Calculated properties

compound	symmetry	theory	calculated band gap [eV]
CoFeV4O12	P1	DFT-HSE06	1.80